Simulation summary

With HSE06 ΔSCF, we obtain for an O atom (bonded to 1 H at 0.99 Å and 2 In at 2.08 to 2.14 Å; bonded to the added H; 1.0 Å into the amorphous InGaZnO4 from the interface) at a Ga vacancy with added 2 H (charge -1; 2.4 Å into the amorphous InGaZnO4 from the interface) in a stack of amorphous SiO2 on amorphous InGaZnO4 (remark: atoms' shifts narrowly missed their lab check; one small model of the interface; includes a wider rearrangement of the stack; atoms move off their sites) a ΔE_B(O 1s) relative to the same atom in the defect-free system of 0.90 eV.